Simulation summary

Task: estimate the MACE-MPA-0 (machine-learned potential) result for Al10 As2 Ga1 In1 N10 (#1) (+3% [100] uniaxial strain, lateral dimensions fixed).
Answer: ΔE vs. the undeformed cell 8.422 meV atom⁻¹ and applied uniaxial stress (σ > 0 for tension) 6.912 GPa

Q: What does PET-OMat-S (machine-learned potential) give for As1 Mn1 Mo1 (#129) (uniaxial [100] strain of +3%)?
A: The ΔE vs. the undeformed cell is 2.084 meV atom⁻¹ and the applied uniaxial stress (σ > 0 for tension) is 1.568 GPa.

Q: What does EAM (force field) give for Ta11 W1 (#65) (+4.5% (001) biaxial strain, out-of-plane dimension fixed)?
A: The ΔE vs. the undeformed cell is 90.91 meV atom⁻¹ and the ⟨σ_∥⟩ (tension positive) is 16.60 GPa.

Q: What does DFT (r2SCAN) give for Ba1 Cu1 Zn2 (#63) (+3% (100) biaxial strain, out-of-plane dimension fixed) (remark: doubtful)?
A: The ΔE vs. the undeformed cell is 11.91 meV atom⁻¹.

Q: What does PET-OMat-S (machine-learned potential) give for Mn2 Ni3 (#166) (-3.6% (10-10) biaxial strain, out-of-plane dimension fixed)?
A: The ΔE vs. the undeformed cell is 47.66 meV atom⁻¹ and the ⟨σ_∥⟩ (tension positive) is -22.52 GPa.

Task: estimate the MACE-MPA-0 (machine-learned potential) result for Nb2 Rh1 Ta3 (#123) (under biaxial strain of -0.75% in the (001) plane).
Answer: ΔE vs. the undeformed cell 2.267 meV atom⁻¹ and ⟨σ_∥⟩ (tension positive) -2.762 GPa

Q: What does DFT-PBEsol give for La2 O5 Si1 (#15) (+3% (001) biaxial strain, out-of-plane dimension fixed)?
A: The ΔE vs. the undeformed cell is 18.23 meV atom⁻¹ and the ⟨σ_∥⟩ (tension positive) is 5.951 GPa.

Q: What does DFT (r2SCAN) give for 27H-SiC (#156) (+1% [11-20] uniaxial strain, lateral dimensions fixed)?
A: The ΔE vs. the undeformed cell is 1.656 meV atom⁻¹ and the applied uniaxial stress (σ > 0 for tension) is 5.092 GPa.